Calculated properties

## RuInO4 [P21/c]
r2SCAN meta-GGA results
lattice parameter a: 5.685 Å
b-axis lattice constant: 4.757 Å
length of lattice vector c: 5.602 Å
crystal density: 6.552 g/cm³
mean NN distance: 1.964 Å
cell angle beta (conventional cell): 110.6 degrees

## Hf4Sr4O11 [Amm2, No. 38]
HSE06 hybrid DFT results
lowest photon energy hν with α ≥ 10 μm⁻¹: 2.079 eV
optical reflectivity at a wavelength of 589 nm: 19.23 %
n at 589 nm: 2.433
k at 589 nm: 0.513
n at 193 nm: 2.565
k at 193 nm: 0.651